Calculated properties

Q: What does DFT (PBEsol) give for Ag2Cu3Sr (space group P6/mmm)?
A: The c44 is 36.12 GPa, the direction-averaged ωp is 5.742 eV, the in-plane Drude plasma frequency is 4.727 eV, the bare c-axis plasma frequency ωp,c is 7.363 eV, the directionally averaged resistivity–mean free path product is 11.81 10⁻¹⁶ Ω m² and the (ρλ)_ab is 15.66 10⁻¹⁶ Ω m².

Task: estimate the PET-OMAD-S (machine-learned potential) result for TiSi3C4 (space group R3m).
Answer: c44 48.86 GPa and VRH Poisson's ratio 0.290